Simulation summary

- W2ScCuO8 [C2/c]: hybrid DFT (HSE06) highest zone-centre vibration of the computed cell 925.8 cm⁻¹
- Rb2P3N3 [Fmmm]: DFT (r2SCAN) highest zone-centre vibration of the computed cell 1405 cm⁻¹
- VNb4Ge [Amm2]: PET-MAD-S 1.6 (machine-learned potential) highest zone-centre vibration of the computed cell 249.6 cm⁻¹
- lead zirconate (PbZrO3) [P21/m]: DFT (r2SCAN) highest zone-centre vibration of the computed cell 651.5 cm⁻¹
- Li2SOH2 [Pmn21]: DFT (r2SCAN) (remark: doubtful: two programs disagree under PBEsol) highest zone-centre vibration of the computed cell 3728 cm⁻¹
- ordered Si1.5Ge1.5N4 [Cc]: DFT (r2SCAN) highest zone-centre vibration of the computed cell 1001 cm⁻¹, energy of mixing from Si3N4 and Ge3N4 in the P31c structure 0.953 meV/atom
- Ga2Al2SrS7 [P-1]: hybrid DFT (HSE06) highest zone-centre vibration of the computed cell 511.7 cm⁻¹, energy of mixing from SrGa4S7 and SrAl4S7 in the C2/c structure 1.604 meV/atom
- BaCa2SrNb2O9 [P-3m1]: DFT (r2SCAN) highest zone-centre vibration of the computed cell 876.1 cm⁻¹
- VCa2O3 [Immm], +0.8% uniaxial strain along [010]: DFT (r2SCAN) highest zone-centre vibration of the computed cell 504.5 cm⁻¹, largest spin moment on one atom 2.337 μB, energy relative to the unstrained cell 0.637 meV/atom, uniaxial stress, positive in tension 2.050 GPa
- Ni2ScSi2 [I4/mmm], on the lattice of EuNi2Si2: MACE-MPA-0 (machine-learned potential) highest zone-centre vibration of the computed cell 338.9 cm⁻¹
- InAlCu4Sc6 [I4/mmm]: DFT (r2SCAN) highest zone-centre vibration of the computed cell 275.7 cm⁻¹, energy of mixing from Sc3Cu2Al and Sc3Cu2In in the P4/mmm structure 6.179 meV/atom
- zinc cyanamide (ZnCN2) [C2/m]: DFT (r2SCAN) highest zone-centre vibration of the computed cell 2072 cm⁻¹
- Hg4STe3 [Cm]: PET-OMat-S+D3(BJ) (machine-learned potential) highest zone-centre vibration of the computed cell 223.1 cm⁻¹
- IrFeRbAs2 [I-4m2]: PET-OMat-S (machine-learned potential) highest zone-centre vibration of the computed cell 269.9 cm⁻¹, energy of mixing from RbIr2As2 and RbFe2As2 in the I4/mmm structure 4.254 meV/atom
- beryllium oxide (BeO) [F-43m]: DFT (r2SCAN) highest zone-centre vibration of the computed cell 934.7 cm⁻¹
- Al2SbAs [P4/mmm]: PET-OMat-S (machine-learned potential) highest zone-centre vibration of the computed cell 262.4 cm⁻¹